Calculated properties

O dangling bond (backed by one Si) with added H near the interface of SiO2 on Si(110) (model 2), 3.6 Å into the a-SiO2 from interface 2 by HSE (remark: one site in one model; a lower structure may be missing; this method missed its lab check) => hydrogen binding energy referenced to the free atom for a Fermi level at the silicon valence band edge (positive when bound) 5.17 eV, BE relative to gas-phase atomic H (EF = (EC + EV)/2 of Si, positive = favorable binding) 4.60 eV, BE relative to gas-phase atomic H (EC − EF = 0 in Si, positive = favorable binding) 4.04 eV
bare MgO(100) surface, ordered monolayer of the carboxylic acid C7H6O2 (R-COOH → RCOO* + H*, R = phenyl, H* on a surface anion), grafting density 4.55 molecules/nm², 2 per simulation cell by rev-vdW-DF2 => mean number of surface anchoring bonds 2 per molecule, mean d(O_mol–Mg_surf) 2.05 Å
the gas-phase dissociative ionization e⁻ + WOF4(AsH3) → WOF4⁺ + AsH3 + 2 e⁻ by CCSD(T)//ωB97X-D3(BJ) (remark: not checked against measurements; some of this molecule's thresholds have a large triples correction) => 0 K thermochemical limit for the reaction 13.45 eV
β-Ga2O3 in C2/m, Zn–Zr complex (Zn_Ga–Zr_Ga), charge +1, spin 1/2, on the Ga site with 4 O at a mean 1.84 Å and the Ga site with 6 O at a mean 2.00 Å, about C1 symmetry, nucleus: Zr with 6 O at 1.97 to 2.21 Å, part of the defect, 4.67 Å from the atom with the most spin by HSE (remark: the isotropic part is numerically unsure by about 3 MHz; the isotropic part lacks core polarization) => smallest-magnitude principal value of the ⁹¹Zr hyperfine tensor 0.11 MHz, intermediate-magnitude principal value of the ⁹¹Zr hyperfine tensor 0.18 MHz, largest-magnitude principal value of the ⁹¹Zr hyperfine tensor -0.20 MHz
Ir(111), with a quarter layer of O in fcc hollows (2×2), O atom (bonded to C and Ti, and to Ir of the surface; one of 3 alike) of intact adsorbed Ti(OMe)4, coverage 0.98 per nm² by RPBE ΔSCF on r2SCAN+rVV10 geometries (remark: not checked against measurements; a bond of the surface opens) => core-level O 1s binding-energy shift (relative to O bonded to C and Ti in gaseous Ti(OMe)4, after adding the adsorbate-free surface's work function) -0.47 eV
Si(100)-(2×1), with one H on each dimer atom, etch step (*Si)2(*SiH)Si• + CH3F(g) → (*Si)2(*SiH)SiF + CH3(g) (the dangling bond taking F from CH3F), 1.18 nm² cell by transition-state theory on HSE06-D3(BJ)//r2SCAN+rVV10 with a ωB97M-V cluster correction (remark: r2SCAN+rVV10 missed its lab check on barriers; semilocal DFT tends to lower or remove radicals' barriers) => log10 of the reaction rate per free site in s⁻¹ from the gas phase at 1 Torr and 25 °C -10.1, log10 of the reaction rate per free site in s⁻¹ from the gas phase at 1 Torr and 250 °C -4.1, log10 of the reaction rate per free site in s⁻¹ from the gas phase at 1 Torr and 600 °C -0.6, log10 of the forward rate constant (s⁻¹) at 25 °C, starting from the adsorbed reactant -3.5, log10 of the forward rate constant (s⁻¹) at 250 °C, starting from the adsorbed reactant 3.5
a-InGaZnO4 surface at a coverage of 6.9 OH/nm², loss peak (mostly the antisymmetric deformation of CH3 bonded to Sn; the lower in wavenumber of 2 such) in the infrared difference spectrum (after less before, reacting groups only, field normal to the surface, 20 cm-1 line width) of the step O-SnMe3* + H2O → O-SnMe2(OH)* + CH4 (earlier: SnMe4 binds at O-H and loses Me as CH4), A_cell = 1.2 nm² by r2SCAN+rVV10 (remark: not checked against measurements; one small patch, and a learned potential made the glass; the product may have lower forms) => IIR lost per cell (one line of equal height) 1.4 km/mol
aqueous complexation of the [Ru(C2H4NO2)2(H2O)2]⁺ cation by the C2H4NO2⁻ anion to produce [Ru(C2H4NO2)3] + 2 H2O, ligand, in any protonation state: glycinate by PBE0-D3(BJ)/SMD//B3LYP-D4 with 12 explicit outer waters (remark: the same calculation in ωB97M-V/SMD missed its lab check; the method's mean absolute error on like measurements is 3.3 log units) => log10 of the complex formation constant at 25 °C 9.2
amorphous Ga-Zn oxide (Ga:Zn = 2:1), H atom (of a hydroxyl; nearest O at 0.988 and 1.63 Å; its O has Zn at 1.85 Å (which has 4 O), Zn at 1.95 Å (3 O)) at interstitial H (charge -1; as a hydroxyl; nearest metals Zn at 2.3 Å, Ga at 2.4 Å, Ga at 2.5 Å, Zn at 2.6 Å and Ga at 3.3 Å) by HSE06 on r2SCAN geometries (remark: such values missed their lab check, which had only other elements; a learned potential made the glass; it may ionize in a larger cell; metals trap two of the electrons) => C_Q(²H) 0.215 MHz, quadrupolar asymmetry parameter ηQ 0.06
argutite (GeO2), diffusion of the Hf_Ge-V_Ge complex, path: the lowest for long-range travel along one line, charge -4 by HSE (remark: not checked against measurements) => barrier height for migration 3.37 eV
a-In-Zn-O (cation ratio In:Zn = 2:1), In atom (neighbours O at 2.12, 2.13, 2.14 and 2.14 Å; H at 1.87 Å; nearest metal In at 3.13 Å; 1.87 Å from the defect) at interstitial H (charge -1; as H on metal; nearest metals In at 1.9 Å, In at 2.0 Å, Zn at 2.5 Å, Zn at 2.8 Å and In at 3.0 Å) by r2SCAN ΔSCF (remark: not checked against measurements; a learned potential made the glass; usually not the lowest form at this charge; without the cell's charged background, about 0.2 eV higher per unit of positive charge) => indium 3d core-level binding energy minus its mean value in the film without defects -0.06 eV
hydroxylated monoclinic HfO2(001), with 7.6 bridging OH per nm², then modified (OH replaced by Br: 3.8 per nm²), recoil ejection of HfBr from the surface, single trajectory, E_recoil = 11.91 eV, HfBr with its bridging ligands kicked collectively along the outward normal, 5 Hf–O + 1 Br–Hf bonds to the surface, Hf depth 2.60 Å below the top atom, cell area 1.06 nm², 0 K, leaving fragment = kicked atoms + ligands still attached − any lost by r2SCAN molecular dynamics (remark: may be off, as the trajectory didn't conserve energy well) => departing fragment's kinetic energy normal to the surface at 253.3 fs 0.91 eV, departing fragment's kinetic energy normal to the surface at 313.3 fs 0.94 eV, departing fragment's kinetic energy normal to the surface at 368.52 fs 1.24 eV, departing fragment's kinetic energy normal to the surface at 424.74 fs 0.80 eV, departing fragment's kinetic energy normal to the surface at 499.67 fs 0.44 eV, departing fragment's kinetic energy normal to the surface at 595.02 fs 0.41 eV
a-InGaZnO (In:Ga:Zn = 1:3:2), O atom (bonded to 2 Ga and 1 Zn; 2.79 Å from the defect) at an O vacancy (charge +2; the missing O was bonded to 2 Ga and 1 Zn; nearest metals Ga at 2.0 Å, Zn at 2.2 Å, Ga at 2.2 Å, Ga at 2.9 Å and Ga at 2.9 Å) by LAK on r2SCAN geometries (remark: such values missed their lab check; a learned potential made the glass) => electric quadrupole coupling constant C_Q of the O-17 nucleus 5.13 MHz
Ge, P–vacancy complex (P_Ge–V_Ge), most stable geometry for each charge state by HSE (remark: the spin is unsure) => CTL (0/-1) referenced to the valence band edge, cell volume changed hydrostatically by -1.5% 0.188 eV, CTL (0/-1) referenced to the valence band edge, cell volume changed hydrostatically by +1.5% 0.184 eV, (0/-1) transition level above the valence band maximum under -2% biaxial (001) in-plane strain, for the lowest-energy orientation 0.237 eV, (0/-1) transition level above the valence band maximum under +2% biaxial (001) in-plane strain, for the lowest-energy orientation 0.066 eV, thermodynamic transition level (0/-1) relative to the valence band maximum, uniaxial stress along [110] giving -1% strain, energetically preferred orientation 0.207 eV, thermodynamic transition level (0/-1) relative to the valence band maximum, uniaxial stress along [110] giving +1% strain, energetically preferred orientation 0.160 eV
bare 4H-SiC(11-20), surface Si atom (bonded to 3 C, and to O of the adsorbate; 0.1 Å above the adsorbate-free surface's top heavy atom) beside reacted H2O (split into OH (on Si) and H (on C)), coverage 0.93 per nm² by r2SCAN ΔSCF on r2SCAN+rVV10 geometries (remark: other products may be lower) => Si 2p3/2 binding energy (referenced to the vacuum level of the adsorbate-free surface, calibrated to one measured line) 105.34 eV, Si 2p3/2 core-level shift with respect to the substrate line -0.19 eV, initial-state contribution to the Si 2p3/2 core-level shift relative to the substrate peak -0.58 eV, final-state (screening) contribution to the Si 2p3/2 binding energy shift from the substrate line 0.39 eV
thermal atomic layer deposition of Ni on Ni(111) from Ni(CH2CHCH2)2 and HCOOH, with Ni(CH2CHCH2)2 dosed first, doses: 10 Pa for 2 s then 100 Pa for 10 s, with 5 s purges by a mean-field microkinetic model on optB88-vdW//rev-vdW-DF2 (worse than guessing on published processes) (remark: this model missed its lab check; the model has no sink for the precursor's carbon, so any that stays limits growth; unlimited, CVD-like growth from an endless supply of gas, with solid C favoured) => net Ni GPC at 200 °C 0.30 atoms/nm², net Ni GPC at 300 °C 19 atoms/nm², net Ni GPC at 400 °C 79 atoms/nm²
outward diffusion of O at the TiN(100) surface, 1.4 O nm⁻², initial state: lowest-energy site 2.15–4.3 Å deep, final state: lowest-energy site ≤ 2.15 Å deep by BEEF-vdW on rescaled rev-vdW-DF2 geometries (remark: not checked against measurements) => energy barrier for the entire pathway, neglecting zero-point vibrational energy 1.88 eV
ZrB2 in P6/mmm, interstitial F, most stable site, F next to 3 Zr and 8 B by r²SCAN (remark: rough, from a coarse k-mesh) => defect relaxation volume 12.2 Å3
gaseous W(CO)5(py), name: pentacarbonyl(pyridine)tungsten by ωB97M-V//ωB97X-D3(BJ) (remark: not checked against measurements) => VEA 0.51 eV, EA_adiab 0.81 eV, VDE of the anion 0.93 eV
Ti atom inserted into amorphous HfSiO4, total charge +3, sample mean over the set of cells by r2SCAN+rVV10 on r2SCAN geometries (remark: not checked against measurements; a learned potential made the glass) => ΔE‡ for 10 Å migration from the lowest-energy site 2.38 eV
CH3CH2O adsorbed on Ru(0001) precovered with 1.9 chd per nm², 1.59 nm² cell, chd: 1,3-cyclohexadiene by rev-vdW-DF2 (remark: this method missed its lab check on clean surfaces; the clean surface's cell may differ in width) => adsorption energy difference from the bare surface (positive if weaker) 0.18 eV
aqueous conversion of [Te(HO2)(OH)3] (seesaw, singlet, ligand bound by 1 O, protonated at O) to [Te(HO2)(OH)3(H2O)] (square pyramidal, singlet, ligand bound by 1 O, protonated at O), balanced by liquid water; ligand, in any protonation state: peroxide by r2SCAN-D4/SMD//B3LYP-D4 with no outer waters (remark: not checked against measurements) => standard free energy change ΔG° at 25 °C 6.3 kJ/mol
cubic GaAs in F-43m, Ni_i at the Ga core of the perfect 60° dislocation, Burgers vector 1/2⟨110⟩, line along ⟨110⟩, glide plane (111), core structure: glide set, with a 5/7 ring and a single period, one defect per 16.0 Å of line by r²SCAN => nearest-neighbour distance of Ni in the bulk, charge state 0 2.39 Å, Löwdin partial charge of Ni in the bulk for the 0 charge state 0.48 e, V_rel in bulk (charge state 0) 7.4 Å3
cubic Ni3Si in Pm-3m, L12-ordered, fully relaxed [100] tensile test by r²SCAN (remark: run without spin, though a magnetic state lies lower at the highest stress; past the first instability in r2SCAN) => strain perpendicular to both the pulling direction and [010] at 5% axial extension -1.5 %, strain perpendicular to both the pulling direction and [010] at 7.5% axial extension -2.0 %, strain perpendicular to both the pulling direction and [010] at 10% axial extension -2.5 %, strain perpendicular to both the pulling direction and [010] at 12.5% axial extension -2.9 %, strain perpendicular to both the pulling direction and [010] at 15% axial extension -3.3 %, strain perpendicular to both the pulling direction and [010] at 17.5% axial extension -3.7 %
interstitial H near the interface of SiO2 on relaxed Si0.25Ge0.75(001), 0.4 Å into the Si0.25Ge0.75 from interface 1, bonded to 2 Si at charge +1, bonded to 1 Si at charge -1 by TASK (remark: one site in one model; its rebonding leaves an atom further out short of a bond; the same calculation in HSE06 missed its lab check) => (+1/-1) charge transition level above the VBM of Si0.25Ge0.75 0.31 eV
β-Ga2O3 (space group C2/m) doped with 6.3×10²⁰ cm⁻³ Pb substituting for 1.67% of the Ga, dopants: neutral and periodic, site neighbors: 6 O, lattice: undoped r2SCAN, site symmetry: m, SOC: off by TASK on r2SCAN geometries (remark: not checked against measurements; another form is close in energy, and other methods may prefer it) => doping-induced valence band edge shift (aligned at the host cores) -0.004 eV, remaining spectral weight at the top of the valence band 96 %, Pb character at the top of the valence band 0.2 %, valence band edge spin splitting (minority minus majority) 0.016 eV
protonolysis reaction NbBr5 + (CH3)3CNH2 → Nb((CH3)3CNH)Br4 + HBr in the gas phase by transition-state theory with Eckart tunneling on PBE0-D3(BJ)//ωB97X-D3(BJ) (remark: the same calculation in ωB97M-V missed its lab check on rates) => decadic logarithm of the reaction rate constant in cm³ per molecule per second at 100 °C in the high-pressure limit -20.1, decadic logarithm of the reaction rate constant in cm³ per molecule per second at 200 °C in the high-pressure limit -19.1, decadic logarithm of the reaction rate constant in cm³ per molecule per second at 300 °C in the high-pressure limit -18.5, decadic logarithm of the reaction rate constant in cm³ per molecule per second at 400 °C in the high-pressure limit -18.0
NiO in its bulk form in Fm-3m, etch reaction NiO(s) + 2 HCl(g) + PMe3(g) → NiCl2(PMe3)(g) + H2O(g) by ωB97M-V//r2SCAN+rVV10 (remark: only r2SCAN+rVV10 has a lab check's verdict; a structure isn't fully relaxed; another spin state is close in energy) => overall energy of reaction per atom etched -0.23 eV
wurtzite AlN in P63mc, Ga on Al's site next to O on N's site, charge 0, spin 1/2, about Cs symmetry, nucleus: Al with 4 N at 1.87 to 1.90 Å, 3.09 Å from the atom with the most spin, mean of 2 alike by DD-PBE0 on HSE06 geometries (remark: this charge is never the stable one; the isotropic part lacks core polarization) => isotropic ²⁷Al HFCC 18.8 MHz, ²⁷Al anisotropic hyperfine constant b (A∥ = a + 2b) 1.01 MHz
tetragonal MoSi2 in I4/mmm, interstitial H (H_i) diffusion, tunneling neglected, fastest direction, which lies in the (001) plane, at 1 bar H2, assuming a dilute solution and no compound formation by PBEsol + harmonic transition-state theory on rescaled r2SCAN geometries and vibrations (remark: not checked against measurements) => log₁₀[Φ/(atoms m⁻¹ s⁻¹)] at 100 °C -0.3, log₁₀[Φ/(atoms m⁻¹ s⁻¹)] at 400 °C 8.5, log₁₀[Φ/(atoms m⁻¹ s⁻¹)] at 800 °C 12.5
orthorhombic PtSi in Pnma, rearranged defect originating from C_Pt by GGA-PBEsol (remark: the crystal distorts easily, so it may depend on the cell; a host atom left its site as it relaxed) => point-defect relaxation volume from a 192-site supercell calculation -2.2 Å3, minimum interatomic distance between the defect atom and Si 1.85 Å, Δr(C) from the original site center 0.97 Å, Bader charge on the C point-defect atom -2.41 e
2H-WSe2 in P6_3/mmc, Se-site N, total magnetic moment 1 μB for q = 0 and 0 μB for q = -1 by HSE (remark: such values missed their lab check) => luminescence band width at 0 K for capture of an electron by the defect with charge 0 0.06 eV, PL band width W(0 K) for hole capture by the -1 state 0.05 eV